When K1 Ni1 O2 Rb1 [Cmcm, #63] is calculated with DFT-r2SCAN (remark: doubtful: it includes the strain energy of another functional's geometry), the energy of mixing from Rb2NiO2 and K2NiO2 in the I4/mmm structure is 7.581 meV/atom.